Calculations on the (11-20) surface of Pb3CdS4 in R-3m (8.3 Å film) with GGA-PBE yield a CBM depth below vacuum of 3.24 eV.

Calculations on a (11$\bar{2}$0)-oriented In$_2$GaSb$_3$ surface in P3m1 (film 9.0 angstroms in thickness) with GGA-PBEsol yield a CBM depth below vacuum of 3.96 eV.